First-principles data

We ran LDA (VWN) on Ir6CoSi7 [P4/mmm] and found that its density of states within about 0.4 eV of the Fermi level is 0.507 states/eV per atom. When Sr$_2$TeSe$_2$ [I4/mmm] (at a pressure of 3 GPa) is calculated with HSE06 hybrid DFT, the calculated smallest direct gap is 2.401 eV and the hole mass (harmonic mean over directions) is 0.503 m_e. When Ag2HgGeS2Te2 [Ama2] is calculated with HSE06 hybrid DFT, the calculated band gap is 0.26 eV. We ran HSE06 hybrid DFT on Ir$_2$SbAsS$_2$ [P2$_1$] and found that its volume is 17.3 Å³/atom. When In$_2$Ga$_2$N$_3$As [P3m1] (-1.6% [0001] uniaxial strain) is calculated with DFT (PBEsol), the volume is 15.9 Å³/atom. When Ni2AgCu5 [C2/m] (+1% biaxial strain in the (010) plane) is calculated with PET-OMat-S (machine-learned potential), the volume is 12.4 Å³/atom. We ran MACE-MPA-0 (machine-learned potential) on RhCo$_2$Ru$_2$Al$_5$ [P4/mmm] and found that its shear modulus (Hill average) is 113.9 GPa, its Young's modulus (Hill average) is 285.0 GPa, its elastic constant C11 is 323.7 GPa, its elastic constant C12 is 123.0 GPa, its elastic constant C13 is 119.9 GPa and its elastic constant C33 is 342.8 GPa. We ran r2SCAN+SOC on Ga7P2N4Sb [R3m] (remark: doubtful: it includes the strain energy of another functional's geometry) and found that its energy of formation is -0.22 eV/atom. We ran rev-vdW-DF2 on ReNi$_5$Al [P4/mmm] (remark: doubtful: it includes the strain energy of another functional's geometry) and found that its energy of formation is -0.02 eV/atom. When Ba$_3$Sc$_2$Cr$_2$As$_2$O$_5$ [I4/mmm] is calculated with OFR2, the density of states within about 0.4 eV of the Fermi level is 0.277 states/eV per atom and the largest spin moment on one atom is 2.990 μB. We ran MS0 on YLuN2 [P-3m1] (-1.2% biaxial strain in the (0001) plane) and found that its mean in-plane stress, positive in tension is -5.253 GPa. When Ga$_6$InP$_6$Sb [R3m] is calculated with r2SCAN meta-GGA, the energy of formation is -0.40 eV/atom.